First-principles data

AlF3 (Cmcm), Sn substituting for Al (site 1 of 2), 1 in 6 | DFT (PBE) (remark: doubtful) | max. atomic spin moment ms 0.192 μB
β-silicon nitride, (0001)-oriented surface, film 5.9 angstroms in thickness | non-SCC DFTB (tight binding) | surface formation energy 1.60 J/m^2 [lab value: Si3N4 (phase not stated): mean surface energy 1.8 J/m² (clean powder surface)]
ferroelectric lithium tantalate (R3c, no. 161), (11-20)-oriented surface, film 10.3 angstroms in thickness | DFT (PBEsol) | surface formation energy 1.34 J/m^2
NiFeSi₂ (Pmn2₁, no. 31) | DFT (PBEsol) | lowest q = 0 optical phonon frequency ν_opt (minus sign if imaginary) 141.8 cm-1
hexagonal copper(II) sulfide, neutral Cu monovacancy (3-fold site), 36-atom host supercell, S-rich regime | r2SCAN meta-GGA (remark: doubtful: it includes the strain energy of another functional's geometry) | E_form 0.43 eV
VWO₄ (Cmmm, no. 65), (010)-oriented surface, film 10.3 angstroms in thickness | DFT (PBE) | density of states within about 0.2 eV of the Fermi energy 0.506 states/eV per atom | spin polarisation near the Fermi level 45.78 % | max. atomic spin moment ms 1.823 μB
BiInIr (F-43m, no. 216), (110)-oriented surface, film 11.4 angstroms in thickness | r2SCAN meta-GGA | work function Φ 4.40 eV
Ta₂HfC₃ (I4/mmm, no. 139), neutral Hf-on-Ta antisite, supercell size: 30 atoms | r2SCAN meta-GGA | average displacement of first-nearest-neighbor atoms away from the defect site 0.029 Å | maximum host-atom displacement 0.035 Å